Calculated properties

Compound, Space group, Functional, Remark, Enthalpy of mixing ΔH_mix from the F4̄3m end members LaAg₄In and LaAu₄In [meV atom⁻¹]
rhombohedral LaAg₃AuIn, #160, HSE, doubtful: the cell and its end members may not have kept one structure, -20.73
rhombohedral LaAgAu₃In, #160, PBE0-1/3, doubtful: it includes the strain energy of another functional's geometry, -20.63